DFT results

1. BeCd3Te3S [Cm]: PET-MAD-S 1.6 (machine-learned potential) lowest optical phonon at the zone centre (negative if imaginary) 47.12 cm⁻¹
2. PbZn5S4Te2 [Cm]: r2SCAN lowest optical phonon at the zone centre (negative if imaginary) 28.82 cm⁻¹
3. Fr2RbH3 [I4/mmm], -2% biaxial strain in the (100) plane: SG4 lowest optical phonon at the zone centre (negative if imaginary) 23.16 cm⁻¹
4. PbMnF6 [R-3]: r2SCAN lowest optical phonon at the zone centre (negative if imaginary) 85.24 cm⁻¹
5. TiO [P-62m], +4.5% biaxial strain in the (0001) plane: GFN1-xTB (tight binding) lowest optical phonon at the zone centre (negative if imaginary) 58.30 cm⁻¹
6. H3OI [R3m], on the lattice of H3OBr: r2SCAN+D3(BJ) lowest optical phonon at the zone centre (negative if imaginary) 196.9 cm⁻¹
7. ordered Sr0.5Ca0.5I2 [P2/m]: HSE06+D3 lowest optical phonon at the zone centre (negative if imaginary) 34.73 cm⁻¹
8. ZrNi2Si2 [I4/mmm], +2.4% biaxial strain in the (001) plane, other dimensions held: r2SCAN lowest optical phonon at the zone centre (negative if imaginary) 147.0 cm⁻¹